Simulation summary

Crystal  Space group  Case  Theory  Substitution energy [eV]
WPt₆Cu  P4/mmm, no. 123  Ag-for-Cu substitution, 1 out of 4  r2SCAN+rVV10  0.4
CaAg6Ga4  P-6m2  Au substituting for Ag (10-fold site), 1 in 18  r2SCAN  -0.6